* In₂S₂Se, sheet: BEEF-vdW ionization potential 6.85 eV
* AlYMgGe₂ [P3m1], (112̄0) surface, 4.2 Å film: DFT-LDA ionization potential 4.36 eV
* AuCuCs₂Cl₆ [I4/mmm], (100) surface, 14.2 Å film: HSE ionization potential 6.55 eV
* Cd₃Mg₂Te₅ [Imm2], (100) surface, 9.2 Å film: DFT-LDA ionization potential 5.72 eV
* GaBi₃O₆ [P2₁/c], (001) surface, 8.1 Å film: HISS+SOC ionization potential 6.24 eV
* Cd₃O₂S [Cc], (010) surface, 5.7 Å film: AM05 ionization potential 5.68 eV
* Cs2ReFBr5 [I4mm], (100) surface, 7.5 Å film: HSE (remark: not the ground state) ionization potential 6.59 eV
* CsBC₂F₈ [P2₁/m], (010) surface, 3.8 Å film: GGA-PBEsol ionization potential 6.97 eV
* AuSc₃O₆ [P1̄], (100) surface, 12.7 Å film: N12-SX ionization potential 6.49 eV
* CdPb₄S₃Se₂ [R3m], (112̄0) surface, 8.3 Å film: HSE ionization potential 5.21 eV
* SnCdO₃ [P2₁/m], (010) surface, 8.1 Å film: GGA-PBEsol ionization potential 5.97 eV
* TlCdBr3 [Pnma], (010) surface, 4.1 Å film: r²SCAN ionization potential 7.05 eV